compound; symmetry; case; functional; calculated smallest direct gap [eV]
PdZnP4; Pc; -2% uniaxial strain along [001]; HSE06@PBE; 1.378